Simulation summary

PBEsol run on Au₂Cs₂TeSe₅ in C2, no. 5 finished: mean electron mass = 0.26 m_e